Computed values

At the LAK on r²SCAN geometries level, InP (F-43m) at a substitutional Be doping level of 6.1×10²⁰ cm⁻³ (In-site dopant fraction x = 3.12%) (periodic doping, neutral charge state, lattice vectors held at pristine r2SCAN+rVV10 values, SOC off) (remark: the same calculation in HSE06 missed its lab check) shows a calculated ΔEg (undoped host, same hole density, jellium background) of 0.009 eV, an optical band gap widening (undoped host, same hole concentration, jellium background) of 0.324 eV, an optical mass of the pristine host at the same hole density with compensating jellium of 0.554 m₀ and an unscreened plasma energy of the pristine host with as many holes and a uniform compensating background charge of 1.24 eV.